Q: What does binary-encounter-Bethe (BEB) theory on Hartree-Fock orbitals with an ωB97M-V threshold give for gaseous GeHI2 (name: diiodogermyl radical) (remark: not checked against measurements)?
A: The maximum total electron-impact ionization cross section is 14.3 Å² and the peak position of the electron-impact ionization cross section is 54 eV.